Simulation summary

[hybrid DFT (HSE06)] wurtzite Zn0.67Mg0.33O with lanthanum substituted on 4.17% of cation sites and a compensating cation-vacancy concentration of 2.08% of cation sites, fully relaxed, single Zn29Mg16La2O48 SQS, single domain (remark: not checked against measurements): piezoelectric coefficient e33 = 1.45 C/m², piezoelectric coefficient e31 = -0.44 C/m², piezoelectric coefficient e15 = -0.37 C/m², e31,f = -1.20 C/m²
[DFT (r2SCAN)] polar Pca2₁ phase of HfO2 with 6.25 cat.% Sc and 6.25 cat.% V, stress-free, one Hf28Sc2V2O64 SQS, monodomain, 1 = long axis, 3 = polarization direction with fluorite as the nonpolar reference (remark: not checked against measurements): piezoelectric coefficient e33 = -1.94 C/m², piezoelectric coefficient e31 = -3.14 C/m², piezoelectric coefficient e32 = -2.09 C/m², piezoelectric coefficient e15 = -0.65 C/m², piezoelectric coefficient e24 = 0.45 C/m²
[DFT (r2SCAN)] Sc,Cl-codoped polar orthorhombic ZrO2 (Pca2₁) with Sc on 6.25% of cation sites and Cl on 3.12% of anion sites, stress-free, one Zr30Sc2O62Cl2 SQS, monodomain, 1 = long axis, 3 = polarization direction with fluorite as the nonpolar reference (remark: not checked against measurements): piezoelectric coefficient e33 = -1.78 C/m², piezoelectric coefficient e31 = -2.25 C/m², piezoelectric coefficient e32 = -2.06 C/m², piezoelectric coefficient e15 = -0.39 C/m², piezoelectric coefficient e24 = 0.64 C/m²
[r2SCAN+rVV10] polar orthorhombic (Pca21) HfO2 with Sc on 12.5% of the cation sites and compensating vacancies on 3.12% of the O sites, (001) film at 0% biaxial strain, one quasi-random Hf28Sc4O62 cell, single domain, axis 1 the long one and 3 along the polarization as counted from fluorite (remark: not checked against measurements): piezoelectric coefficient e33 = -0.94 C/m², piezoelectric coefficient e31 = -0.76 C/m², piezoelectric coefficient e32 = -1.01 C/m², piezoelectric coefficient e15 = -0.03 C/m², piezoelectric coefficient e24 = 0.59 C/m²
[r2SCAN+rVV10] Ca-Si co-doped wurtzite GaN with 16.7% Ca and 16.7% Si on the cation sites, (0001) layer biaxially strained by 0%, one quasi-random Ga32Ca8Si8N48 structure, one polar domain (remark: not checked against measurements): piezoelectric coefficient e33 = 0.74 C/m², piezoelectric coefficient e31 = -0.47 C/m², piezoelectric coefficient e15 = -0.32 C/m², e31,f = -0.72 C/m²
[DFT (LDA)] polar Pca2₁ phase of HfO2 with 3.12 cat.% Mg and 3.12 cat.% W, stress-free, one Hf30MgWO64 SQS, monodomain, 1 = long axis, 3 = polarization direction with fluorite as the nonpolar reference (remark: not checked against measurements): piezoelectric coefficient e33 = -1.46 C/m², piezoelectric coefficient e31 = -1.47 C/m², piezoelectric coefficient e32 = -1.36 C/m², piezoelectric coefficient e15 = -0.19 C/m², piezoelectric coefficient e24 = 0.70 C/m²
[DFT (PBEsol)] polar Pca2₁ phase of Hf0.5Zr0.5O2 with 6.25 cat.% Ga and 6.25 cat.% P, stress-free, one Hf14Zr14Ga2P2O64 SQS, monodomain, 1 = long axis, 3 = polarization direction with fluorite as the nonpolar reference (remark: not checked against measurements; functionals disagree widely): piezoelectric coefficient e33 = -0.58 C/m²
[DFT (r2SCAN)] polar orthorhombic (Pca21) Hf0.5Zr0.5O2 with La on 12.5% of the cation sites, Ti on 6.25% of the cation sites and compensating vacancies on 3.12% of the O sites, stress-free, one quasi-random Hf13Zr13La4Ti2O62 cell, single domain, axis 1 the long one and 3 along the polarization as counted from fluorite (remark: not checked against measurements; functionals disagree widely): piezoelectric coefficient e33 = -0.29 C/m²
[DFT (PBEsol)] polar orthorhombic (Pca21) HfO2 with Sr on 3.12% of the cation sites and W on 3.12% of the cation sites, stress-free, one quasi-random Hf30SrWO64 cell, single domain, axis 1 the long one and 3 along the polarization as counted from fluorite (remark: not checked against measurements): piezoelectric coefficient e33 = -1.42 C/m², piezoelectric coefficient e31 = -1.97 C/m², piezoelectric coefficient e32 = -1.47 C/m², piezoelectric coefficient e15 = -0.26 C/m², piezoelectric coefficient e24 = 0.70 C/m²
[r2SCAN+rVV10] vacancy-compensated Lu-doped Pca2₁ HfO2, Lu on 6.25% of cation sites and vacancies on 1.56% of O sites, biaxially strained (0%) (111) film, one Hf30Lu2O63 special quasi-random supercell, monodomain state, direction 1 the long axis and direction 3 the polar axis, with P measured from fluorite (remark: not checked against measurements): piezoelectric coefficient e33 = -1.22 C/m², piezoelectric coefficient e31 = -1.31 C/m², piezoelectric coefficient e32 = -1.32 C/m², piezoelectric coefficient e15 = -0.18 C/m², piezoelectric coefficient e24 = 0.62 C/m²
[DFT (LDA)] vacancy-compensated Ba-doped Pca2₁ HfO2, Ba on 6.25% of cation sites and vacancies on 3.12% of O sites, biaxially strained (-2%) (001) film, one Hf30Ba2O62 special quasi-random supercell, monodomain state, direction 1 the long axis and direction 3 the polar axis, with P measured from fluorite (remark: not checked against measurements): piezoelectric coefficient e33 = -1.17 C/m², piezoelectric coefficient e31 = -0.78 C/m², piezoelectric coefficient e32 = -1.75 C/m², piezoelectric coefficient e15 = -0.03 C/m², piezoelectric coefficient e24 = 0.59 C/m²
[DFT (r2SCAN)] Na-In co-doped wurtzite ZnO with 16.7% Na and 16.7% In on the cation sites, fully relaxed, single Zn32Na8In8O48 SQS, single domain (remark: not checked against measurements; the gap is narrow, which makes responses unsure): piezoelectric coefficient e33 = 1.54 C/m², piezoelectric coefficient e31 = -0.61 C/m², piezoelectric coefficient e15 = -0.49 C/m², e31,f = -1.61 C/m²
[DFT (LDA)] polar orthorhombic (Pca21) ZrO2 with Ba on 3.12% of the cation sites and W on 3.12% of the cation sites, stress-free, one quasi-random Zr30BaWO64 cell, single domain, axis 1 the long one and 3 along the polarization as counted from fluorite (remark: not checked against measurements): piezoelectric coefficient e33 = -2.12 C/m², piezoelectric coefficient e31 = -1.80 C/m², piezoelectric coefficient e32 = -1.70 C/m², piezoelectric coefficient e15 = -0.20 C/m², piezoelectric coefficient e24 = 0.86 C/m²
[DFT (LDA)] Se-substituted polar orthorhombic Hf0.5Zr0.5O2 (Pca2_1) with Se on 6.25% of the anion sites, stress-free, one Hf16Zr16O60Se4 SQS, monodomain, 1 = long axis, 3 = polarization direction with fluorite as the nonpolar reference (remark: not checked against measurements): piezoelectric coefficient e33 = -1.29 C/m², piezoelectric coefficient e31 = -0.87 C/m², piezoelectric coefficient e32 = -2.32 C/m², piezoelectric coefficient e15 = -0.21 C/m², piezoelectric coefficient e24 = 0.59 C/m²
[DFT (r2SCAN)] wurtzite GaN with Be on 12.5% of the cation sites and Ge on 12.5% of the cation sites, stress-free, one quasi-random Ga36Be6Ge6N48 cell, single domain (remark: not checked against measurements): piezoelectric coefficient e33 = 0.55 C/m², piezoelectric coefficient e31 = -0.33 C/m², piezoelectric coefficient e15 = -0.22 C/m², e31,f = -0.46 C/m²
[DFT (LDA)] vacancy-compensated Ho-doped Pca2₁ HfO2, Ho on 12.5% of cation sites and vacancies on 3.12% of O sites, stress-free, one Hf28Ho4O62 SQS, monodomain, 1 = long axis, 3 = polarization direction with fluorite as the nonpolar reference (remark: not checked against measurements): piezoelectric coefficient e33 = -0.80 C/m², piezoelectric coefficient e31 = 0.27 C/m², piezoelectric coefficient e32 = -0.98 C/m², piezoelectric coefficient e15 = 0.33 C/m², piezoelectric coefficient e24 = 0.79 C/m²